Computed values

[DFT-PBEsol] hexagonal LaZn3Si2 (space group P6/mmm), neutral vacant Si site, 36-atom host supercell, chemical potentials taken from the elemental phases: formation energy = -0.10 eV